Calculated properties

formula  case  theory  remark  initial-state O 1s binding-energy shift caused by the defect (one atom 3.7 Å from the defect's centre) [eV]  initial-state O 1s binding-energy shift caused by the defect (mean over 3 atoms 3.8 Å from the defect's centre) [eV]  initial-state O 1s binding-energy shift caused by the defect (one atom 3.9 Å from the defect's centre) [eV]  initial-state O 1s binding-energy shift caused by the defect (one atom 4.1 Å from the defect's centre, the lower in value of 2 sorts there) [eV]  initial-state O 1s binding-energy shift caused by the defect (one atom 4.1 Å from the defect's centre, the higher in value of 2 sorts there) [eV]
SiO2/Si(110)  Si dangling bond (backed by two O and one Si) with P in place of the Si (charge 0; 1.5 Å into the amorphous SiO2 from the interface; nearest its centre are P at 0.0 Å, O at 1.6 Å and O at 1.6 Å) in a stack  PBEsol on HSE06 geometries  atoms' shifts narrowly missed their lab check; one small model of the interface  0.00  0.06  0.07  -0.01  0.11